The (114) surface of BeGeAs2 [I-42d] was studied in r²SCAN (remark: may be polar), where its surface energy equals 1.0 J/m2. Within r²SCAN, the ordered Ge0.25Si0.75 (211) surface [P-4m2] is found to have a surface energy of 1.4 J/m2. the Sn1 Ti2 (10-11) surface [P-62m] was studied in r²SCAN, where its surface energy equals 1.3 J/m2. Within r²SCAN, the (11-23) surface of GeSb3Se6 [R3] is found to have a surface energy of 0.1 J/m2. Within r²SCAN, the Fe1 Nb48 Si15 (10-1) surface [P1] is found to have a surface energy of 2.5 J/m2. the Nd1 Ni2 Sn2 (113) surface [P4/nmm] (ISPIN = 1) was studied in r²SCAN, where its surface energy equals 1.3 J/m2. Within r²SCAN, the Fe3 Hf2 Si1 (10-13) surface [P63/mmc] is found to have a surface energy of 2.6 J/m2. Within r²SCAN, the Cr1 N32 Ta15 Zn8 (001) surface [P1] (remark: may be polar) is found to have a surface energy of 1.6 J/m2. the Hf2 Ir1 (210) surface [Fd-3m] was studied in r²SCAN, where its surface energy equals 2.2 J/m2. the Au1 Er1 Mg1 (21-30) surface [P-62m] was studied in r²SCAN, where its surface energy equals 1.2 J/m2. the B2 Co3 Y1 (20-21) surface [P6/mmm] (ISPIN = 1) was studied in RPBE, where its surface energy equals 2.0 J/m2. Within r2SCAN+rVV10, the In2 Se2 Te1 (110) surface [Cc] (remark: may be polar) is found to have a surface energy of 0.5 J/m2. the Bi12 O20 Sn1 (211) surface [I23] was studied in r²SCAN, where its surface energy equals 0.6 J/m2. The (011) surface of BaErCuS3 [Cmcm] was studied in r2SCAN+rVV10, where its surface energy equals 0.8 J/m2. Within r²SCAN, the (10-11) surface of Ca7SnTa12O38 [R3] is found to have a surface energy of 0.9 J/m2. the Mg1 Pd1 Y1 (11-21) surface [P-62m] was studied in r²SCAN, where its surface energy equals 1.1 J/m2. the Ag1 Cu2 S4 Sb1 (001) surface [I-42m] was studied in r²SCAN, where its surface energy equals 0.3 J/m2. the Ba2 O16 Zr7 (12-35) surface [R-3] was studied in r²SCAN, where its surface energy equals 1.1 J/m2. The (10-17) surface of AgScSe2 [R3m] was studied in r²SCAN, where its surface energy equals 0.5 J/m2. Within r²SCAN, the Al3 Ir1 (0001) surface [P63/mmc] is found to have a surface energy of 1.5 J/m2. The (10-1) surface of Lu7Y8WO20(O2)6 [P1] was studied in r²SCAN (remark: may be polar), where its surface energy equals 1.0 J/m2. the Al1 Pt1 Zr4 (310) surface [I422] was studied in r²SCAN, where its surface energy equals 1.8 J/m2. the As1 B1 Si2 (11-26) surface [R3m] was studied in r2SCAN+rVV10, where its surface energy equals 1.4 J/m2. the ordered Mg0.25Hg0.75S (210) surface [P-43m] was studied in r2SCAN+rVV10, where its surface energy equals 0.5 J/m2. the Ge1 Ni1 V1 (111) surface [Pnma] was studied in r²SCAN, where its surface energy equals 2.1 J/m2. The (102) surface of MgAl2GeN4 [I-42m] was studied in r2SCAN+rVV10, where its surface energy equals 2.5 J/m2. Within r²SCAN, the (131) surface of YMg10Ag2 [Fmmm] is found to have a surface energy of 0.9 J/m2. The (10-17) surface of BaGdO3 [R-3c] was studied in r²SCAN, where its surface energy equals 0.8 J/m2. Within r2SCAN+rVV10, the (111) surface of HgIn4Te3 [P-43m] is found to have a surface energy of 0.3 J/m2. Within r²SCAN, the Cu1 Lu1 S3 Sr1 (010) surface [Cmcm] is found to have a surface energy of 0.8 J/m2. Within r2SCAN+D4, the As2 Se6 Te1 (201) surface [C2/m] is found to have a surface energy of 0.2 J/m2. The (11-2) surface of In8GeSi7O28 [Cm] was studied in r²SCAN, where its surface energy equals 1.3 J/m2.